rVV10 predicts that BiAlSb2S6 in R3m has a wavenumber of the lowest-lying optical phonon at the Brillouin zone centre (negative if imaginary) of 13.36 cm-1.
AK13 gives Be3Mg5S6Se2 in P3m1 a harmonic mean of the directional hole effective masses of 0.812 mₑ.